Computed values

Formula & Case & Method & Remark & Quadrupole coupling C_Q of ¹¹⁵In [MHz] \\
\hline
melt-quenched amorphous InGaZnO₄ (quench rate 270 K/ps) & In atom (bonded to 6 O at 2.10 to 2.52 Å), sample 5, generated by quenching, no defect introduced & r2SCAN with semicore states & such values missed their lab check, which had only other elements; a learned potential made the glass & 226 \\